At the r²SCAN level, cubic IrPtAl2 (space group Fm-3m, cubic) shows an E_f of -0.93 eV per atom. At the r2SCANh level, tetragonal Sr2TiSnO6 (space group I4/m, tetragonal) shows an E_f of -2.97 eV per atom. At the r2SCAN+rVV10 level, trigonal FeZrI (space group P-3m1, trigonal) (non-spin-polarized) shows an E_f of -0.40 eV per atom. At the HSE level, tetragonal TlTaO4 (space group I4_1/a, tetragonal) shows an E_f of -1.88 eV per atom. At the r²SCAN level, DySeF (space group P4/nmm) shows an E_f of -3.20 eV per atom. At the r²SCAN level, rhombohedral Tl3Bi4O12 (space group R3, rhombohedral) shows an E_f of -0.96 eV per atom. At the r2SCAN+U level, triclinic NbReO6 (space group P1, triclinic) shows an E_f of -2.29 eV per atom. At the r²SCAN level, rhombohedral NaPb (space group R-3m, rhombohedral) shows an E_f of -0.23 eV per atom. Experimentally, NaPb (I41/acd) has a formation enthalpy of -45.9 kJ/mol, or -0.238 eV/atom (298 K).